Simulation summary

* monoclinic ordered ScGa0.5Al0.5O3 (space group Cm, monoclinic): r²SCAN+D3(BJ)-ATM volume per atom 11 Å³/atom